We ran PBEsol on Ta2Nb2Ir5 [Immm] and found that its DOS within ~0.4 eV of E_F is 0.643 states/eV per atom and its energy relative to the composition-weighted average of Ta4Ir5 and Nb4Ir5 in their I4/mmm forms is -0.671 meV atom⁻¹. We ran r²SCAN+SOC on a neutral vacancy on the titanium sublattice (site 2 of 3) in Ti3Ir4In [P4/mmm] (32-atom supercell) and found that its DOS within ~0.4 eV of E_F is 0.480 states/eV per atom. When Pd2B [Pnnm] is calculated with r2SCAN, the DOS within ~0.4 eV of E_F is 0.260 states/eV per atom. When W substituting for Rh in L12 TaRh3 [Pm-3m] (1 in 24) is calculated with PBEsol, the DOS within ~0.4 eV of E_F is 0.609 states/eV per atom. When a neutral vacancy on the indium sublattice in Pt5InGe [P4/mmm] (28-atom supercell) is calculated with HSE06, the DOS within ~0.4 eV of E_F is 0.473 states/eV per atom. When δ-Al3Ni2 is calculated with mBEEF, the DOS within ~0.4 eV of E_F is 0.268 states/eV per atom. We ran r2SCAN on a neutral Ni vacancy (next to 4 Al, 4 Cu and 6 Ni) in Ni3CuAl2 [P4/mmm] (24-atom cell) (remark: doubtful: the average over energy may be far from the value at the Fermi level itself, and can even change the other way) and found that its DOS within ~0.4 eV of E_F is 0.446 states/eV per atom. We ran PBEsol on a germanium atom occupying an aluminum lattice site in L10 manganese aluminum (on 1 of 16 sublattice sites) (remark: doubtful: it relaxed to a cell whose proportions differ from the given one's by over 8%) and found that its DOS within ~0.4 eV of E_F is 0.587 states/eV per atom, its DOS spin polarization near E_F is -40.82 %, its net spin magnetic moment per cell is 35.53 μ_B and its maximum local spin moment is 2.261 μ_B.